HSE run on rhombohedral SnGeSe₂ (space group R3m) finished: computed bandgap energy = 0.4 eV
HSE run on orthorhombic Ca₂ZnO₃ (space group Immm) finished: computed smallest valence-to-conduction band separation at the same k-point = 2.68 eV
r2SCAN+rVV10 run on rhombohedral W₆MoSi₁₄N₂₈ (space group R3) finished: ΔHf = -1.2 eV per atom
r2SCAN+rVV10 run on monoclinic PtAg₂ (space group C2/m) finished: ΔHf = 0.0 eV per atom